First-principles data

formula	symmetry	system	method	result
Y5Si2	Pnma	-	r²SCAN	theoretical density 4.33 g/cm3; energy relative to the most stable decomposition products 37 meV per atom; E_coh 4.84 eV/atom; D(E_F) 0.63 per eV per atom
SrB2O3(OH)2	P21	-	r2SCAN+rVV10	theoretical electronic band gap 6.2 eV
InCd₂LiTe₄	I4̄	(110) slab	r²SCAN	γ_surf 0.4 J m-2
NiSr₃O₄	I4/mmm	-	r2SCAN+U	theoretical density 5.26 g/cm3; energy relative to the most stable decomposition products 175 meV per atom
Ga₂N	P3m1	-	r²SCAN	ΔE_f -0.4 eV/atom
RuMnLaO₆	P312	-	r2SCAN+rVV10	average volume per atom 13 Å^3/atom
MoBe₃ZnN₄	R3m	-	r²SCAN	ΔE_f -0.8 eV/atom
GaCr₄LiC₂	Pmma	-	r²SCAN	ΔE_f 0.0 eV/atom
Ca3Fe2(SeO3)6	R-3c	-	r2SCAN+U	net magnetic moment μ 0.0 μB/atom
NbTaC₂	R3̄m	-	r²SCAN	theoretical density 11.06 g/cm3; energy relative to the most stable decomposition products 18 meV per atom; E_coh 8.07 eV/atom; D(E_F) 0.33 per eV per atom
RhHfO₅B	P4̄2₁m	-	r²SCAN	net magnetic moment μ 0.0 μB/atom
Sr3AlWN5	P1	-	r²SCAN	net magnetic moment μ 0.0 μB/atom
YPSe₃	P2₁2₁2₁	-	r2SCAN+rVV10	ΔE_f -1.1 eV/atom
Ga₄Cr₂Lu	I4/mmm	-	PBEsol	average volume per atom 15 Å^3/atom
Mn₃Ti₃N	Fd3̄m	-	r²SCAN	maximum local moment m_max 2.67 μB; μ_0M_s 0.14 T; modulus of the electron spin polarization P(E_F) 40 %
Mg₄SiN₄	Cmcm	-	r²SCAN	theoretical density 2.97 g/cm3; E_coh 4.37 eV/atom
CuCsGeS₄	P4₂/mnm	-	DD-r2SCANH with spin-orbit coupling	theoretical electronic band gap 2.7 eV
Rh₄MnW₃	Pmm2	-	r²SCAN	ΔE_f -0.2 eV/atom
Pd₅Te₃	P2	-	r2SCAN+rVV10	net magnetic moment μ 0.0 μB/atom
NbGe₅	P1	-	r²SCAN	ΔE_f 0.2 eV/atom
FeLiSe₂	Cm	-	HSE06	average volume per atom 23 Å^3/atom
V2(CN2)N2	Cmc21	-	r²SCAN	average volume per atom 16 Å^3/atom
GeV2O5	Fddd	-	r2SCAN+U	maximum local moment m_max 1.49 μB; μ_0M_s 0.00 T; energy change from FM to the most stable non-FM ordering -73 meV per magnetic atom
CuSc₂O₆Te	P2₁/c	-	r2SCAN+rVV10	net magnetic moment μ 0.0 μB/atom